Simulation summary

compound & symmetry & case & functional & result \\
\hline
HfAg$_3$ & P4/nmm & - & r²SCAN & formation energy from the elements -0.02 eV/atom \\
L10 MnGa & P4/mmm & (100) surface & r²SCAN & vacuum work function 3.99 eV \\
Sr2Zn3O5 & Immm & (112) surface & r²SCAN & specific surface energy 1.00 J m⁻² \\
Th$_2$Se$_5$ & Pbcn & - & r²SCAN+rVV10 & bulk modulus K 91 GPa \\